When Cu4Sn2Sr (space group I4/mcm, #140) is calculated with PBEsol, the formation energy per atom is -0.24 eV per atom.

We ran r2SCAN on Ruddlesden-Popper Ba2O4Zr (space group I4/mmm, #139) (remark: or more) and found that its electron effective mass in the heaviest direction is 50 m_e.